First-principles data

* trisilylamine adsorbed on bare Ru(0001), coverage 0.99 per nm², reacted: split into Si3NH6 (on Ru) and 3 × H (on Ru), 3 Si-H bonds opened: vdW-DF2 shortest bond from adsorbate Si to surface Ru 2.41 Å